Simulation summary

Sr2TiRuO6 (space group Fm-3m), neutral ruthenium vacancy (V_Ru), 40-atom cell | DFT (LDA) | density of states within about 0.4 eV of the Fermi energy 0.431 states/eV per atom | spin polarisation near the Fermi level 15.06 % | cell spin magnetic moment 4.211 Bohr magnetons | maximum spin magnetic moment on a single atom 0.826 Bohr magnetons
Pb3Sn3S4Se2 (space group P3m1), neutral lead-on-selenium antisite (Pb_Se) (next to 6 Sn), 36-atom cell | DFT-PBEsol (remark: doubtful) | cell spin magnetic moment 0.394 Bohr magnetons | maximum spin magnetic moment on a single atom 0.046 Bohr magnetons
HfNbTi2C4 (space group Cm), (010) surface, 7.8 Å film | GAM (remark: doubtful: it includes the strain energy of another functional's geometry) | γ_surf 3.10 J m-2
RhSbS3, two-dimensional crystal | HISS | electron affinity χ 4.49 eV
LaPd6Si4 (space group P-6m2), germanium atom occupying a silicon lattice site (Ge_Si) (9-fold site), 1 in 12 | HSE12s | density of states within about 0.4 eV of the Fermi energy 0.375 states/eV per atom
Cd5HgS3Se3 (space group P3m1), gallium atom occupying a mercury lattice site (Ga_Hg), 1 in 4 | DFT (r2SCAN) | calculated max. energy gap near E_F 0.790 eV | calculated energy separation between the highest filled and lowest empty states 0.000 eV
BaIr (space group R-3m), (11-20) surface, 8.7 Å film | DFT (r2SCAN) | density of states within about 0.2 eV of the Fermi energy 0.682 states/eV per atom | spin polarisation near the Fermi level 37.10 % | maximum spin magnetic moment on a single atom 0.400 Bohr magnetons
ordered PtGe0.5Si0.5 (space group Pmc2_1), neutral platinum vacancy (V_Pt) (site 2 of 4), 32-atom cell | r²SCAN+SOC | density of states within about 0.4 eV of the Fermi energy 0.258 states/eV per atom
ordered AgCl0.5Br0.5 (space group I-42d) | PET-OMAD-S (machine-learned potential) | ΔE_f -0.38 eV per atom
SnTiF6 (space group C2/c), neutral tin-on-titanium antisite (Sn_Ti), 48-atom cell, from the pure elements | DFT-PBEsol | E_form 4.59 eV
ordered CdS0.4Se0.6 (space group C2), neutral sulfur-on-selenium antisite (S_Se) (site 2 of 2), 40-atom cell, from the pure elements | hybrid DFT (HSE06) | E_form -0.02 eV
PdAu7Ag4 (space group P-1), neutral silver-on-gold antisite (Ag_Au) (site 4 of 4), 24-atom cell | DFT-PBEsol | density of states within about 0.4 eV of the Fermi energy 0.277 states/eV per atom
La2Ir3Ga (space group R-3m), neutral lanthanum-on-gallium antisite (La_Ga), 24-atom cell, from the pure elements | DFT (r2SCAN) | E_form 2.29 eV
NiPS (space group P2_1/c), (001) surface plane, 10.9 Å film | HISS (remark: doubtful: it includes the strain energy of another functional's geometry) | γ_surf 0.16 J m-2
CaIrO4 (space group P21/c), (010) surface, 5.1 Å film | HSE12s (remark: doubtful: it includes the strain energy of another functional's geometry) | γ_surf 0.70 J m-2
YScCSe (space group R3m), (11-20) surface plane, 8.9 Å film | HISS | electron affinity χ 2.85 eV
MgRuFeP2 (space group I-4m2) | PBEsol+DMFT | largest screened d-shell local moment in the paramagnetic phase 0.262 Bohr magnetons | largest instantaneous d-shell magnetic moment 1.673 Bohr magnetons
Ca2MgAu3Al4 (space group P-4m2), neutral interstitial hydrogen atom (H_i), 30-atom cell, from the pure elements | DFT (r2SCAN) | E_form -0.23 eV
neodymium metaborate (space group C2/c), (010) surface plane, 8.0 Å film | DFT-PBEsol | maximum spin magnetic moment on a single atom 3.025 Bohr magnetons
AuIn (space group P2_1/m) | DFT-PBEsol | density of states within about 0.4 eV of the Fermi energy 0.285 states/eV per atom
La2PoH4 (space group R-3m), neutral polonium vacancy (V_Po), 49-atom cell, from the pure elements | N12 (remark: doubtful: it includes the strain energy of another functional's geometry) | E_form 2.87 eV
ordered Mg0.2Cd0.8Te (space group R3m), (11-20) surface plane, 9.2 Å film | hybrid DFT (HSE06) | ionisation energy 5.90 eV
BeAg2SnS4 (space group I-42m), (100) surface plane, 13.1 Å film | HISS | electron affinity χ 4.35 eV
defect chalcopyrite zinc aluminum telluride, iron atom occupying a zinc lattice site (Fe_Zn), 1 in 5 | hybrid DFT (HSE06) | a 6.052 Å | cell length c 11.85 Å | doped-site bond distance d_avg, averaged over the 4 nearest neighbours 2.689 Å | change in cell volume per atom 0.324 %
Fe5Ga2Si (space group I4/mmm), Al substituting for Si, 1 in 4 | DFT-PBEsol | density of states within about 0.4 eV of the Fermi energy 0.874 states/eV per atom | spin polarisation near the Fermi level 17.35 % | cell spin magnetic moment 9.075 Bohr magnetons | maximum spin magnetic moment on a single atom 2.112 Bohr magnetons
NbIr2Cu (space group I4/mmm), iron atom occupying a copper lattice site (Fe_Cu), 12.5% Fe | DFT-PBEsol | a 3.931 Å | cell length c 7.366 Å | doped-site bond distance d_avg, averaged over the 12 nearest neighbours 2.713 Å | change in cell volume per atom -0.034 %
CaIr2In7 (space group I4/mmm), neutral Ir vacancy, 30-atom cell, from the pure elements | SevenNet-l3i5 (machine-learned potential) | E_form 0.60 eV
HfCoAl2 (space group P4/mmm), neutral native cobalt interstitial (Co_i), 32-atom cell | hybrid DFT (HSE06) (remark: doubtful) | cell spin magnetic moment 7.783 Bohr magnetons
CaPd2GeSi (space group I4mm), (100) surface plane, 8.4 Å film | hybrid DFT (HSE06) (remark: doubtful: it includes the strain energy of another functional's geometry) | γ_surf 1.12 J m-2
MgNi2Ga, (110) slab, about 8 Å thick, with Sn for the outermost Ga | mBEEF | work function φ 4.25 eV
Ir2Si (space group Pnma), antimony atom occupying a silicon lattice site (Sb_Si), 1 in 8 | MS1 (remark: doubtful: it includes the strain energy of another functional's geometry) | substitution energy 2.51 eV
K2CdSiTe4 (space group I-42m) | DFT-PBEsol | atomic volume 31.8 A^3/atom